Ga DB backed by three N atoms near the interface of SiO2 with the polar faces of GaN, 0.7 Å into the GaN from interface 1, the Ga face, (0001), of GaN against SiO2, total charge 0, reaction: among the atoms of Ga-H + H2O, a step that breaks Ga-H and O-H and forms Ga-O, Ga-H and H-H / RPBE (remark: one path at one site in one model; a more direct path may be much lower; not checked against measurements) / TS energy vs. isolated neutral passivated site + H2O(g): 0.25 eV
near-interface Si dangling bond (back bonds: 2 N, 1 O) in Si4O5N2 on Si(001), 1.9 Å into the amorphous Si4O5N2 from interface 1, total charge 0, reaction: Si-Cl + H2O → Si-OH + HCl / RPBE (remark: one path at one site in one model; more than one step, with one saddle converged; not checked against measurements) / TS energy vs. isolated neutral passivated site + H2O(g): 1.96 eV
near-interface Si dangling bond with three C neighbours at nitrided SiO2 on the (0001) and (000-1) faces of 4H-SiC, 0.7 Å into the 4H-SiC from interface 1, the Si face, (0001), of 4H-SiC against nitrided SiO2, total charge 0, reaction: Si-F + H2O → Si-OH + HF / HISS (remark: one path at one site in one model; an end point may not be fully relaxed; not checked against measurements) / TS energy vs. isolated neutral passivated site + H2O(g): 1.77 eV / energy of the final state with respect to the neutral passivated site alone and a free H2O molecule: 0.19 eV